Calculated properties

Compound, Symmetry, Case, Method, Remark, Result
Ga2PAs, P3m1, "(11-20) surface, 5.9 Å film", PET-OMAD-S (machine-learned potential), -, surface energy σ 0.70 J/m2
ferroelectric LiTaO3, R3c, "(11-20) surface, 5.2 Å film", r2SCAN+rVV10, -, electron affinity χ 2.16 eV
InCr2FeO4Cl4, -, sheet, SevenNet-0 (machine-learned potential), not the ground state, mixing energy relative to isostructural InCr3O4Cl4 and InFe3O4Cl4 sheets -1.266 meV atom⁻¹
Mo2 Ta3 W1, Amm2, -, r²SCAN, -, atomic volume 16.8 A^3/atom
Hf1 N2 Zr1, P-3m1, -, DFT-LDA, -, average DOS within approximately ±0.4 eV of the Fermi level 0.320 states/eV per atom
Cs1 O12 Rb1 W4, F-43m, -, GGA-PBEsol, -, atomic volume 15.3 A^3/atom
Br1 I1 Mg1, P3m1, "freestanding sheet, 1L", r²SCAN, -, calculated direct band gap 4.305 eV
Au4 Ba1 O8 Sr1, I-4, -, PBE+D3, doubtful, hole effective mass (harmonic mean over directions) 2.715 m₀
K4Mg4Sb3As, I4mm, -, DFT-LDA, -, atomic volume 28.8 A^3/atom
Pb4 Se5 Sn1, I4/mmm, -, HSEsol, "doubtful: the k-points may have missed a band edge, or a crossing of bands", calculated band gap 0.26 eV
YScTa2O8, P2, "neutral O vacancy (next to 1 Sc, 1 Ta and 1 Y), 24-atom cell, from the pure elements", GGA-PBE, -, defect formation enthalpy ΔH_f 6.71 eV
Ge2 Se1 Te1, Pmc21, "freestanding sheet, thickness of 4 layers", rev-vdW-DF2, doubtful: the gap is so narrow that the bands may be inverted, hole effective mass (harmonic mean over directions) 0.248 m₀
bismuth monotelluride, P-3m1, "C_i^× center, supercell of 36 atoms", revPBE+D3(BJ), "doubtful: the moment doesn't fit the electron count, so bands are partly filled on this k-mesh", total spin moment per cell 1.152 Bohr magnetons; maximum local spin moment 0.316 Bohr magnetons
(11-20) Hg2 Se1 Te1 surface, P3m1, film thickness 4.5 Å, PBE+D3(BJ), -, calculated band gap 1.82 eV
(11-20) Hg1 N2 Si1 surface, P3m1, film thickness 9.4 Å, GGA-PBE, "doubtful: the cells may differ in a second way, such as a distortion that only some of them made, so their differences needn't come from the stated change", average nearest-neighbor distance ⟨d_NN⟩ 1.826 Å; geometric slab thickness excluding atomic radii 8.788 Å; shortest nearest-neighbor distance 1.689 Å
Ti2NbTaSi4, Pmmm, "neutral Si-on-Nb antisite, 32-atom cell, from the pure elements", GGA-PBE, -, defect formation enthalpy ΔH_f 1.33 eV